Simulation summary

With HSE06, we obtain for the carbon self-interstitial paired with a vanadium substitutional on silicon in 4H-SiC (4H polytype, q = +1, S = 1, Si(k) site, ≈C_3v) (remark: the ground state is unsure) a net spin on all the C atoms of 0.83 electrons, a net spin on all the Si atoms of 0.19 electrons and a net spin on all the V atoms of 0.98 electrons.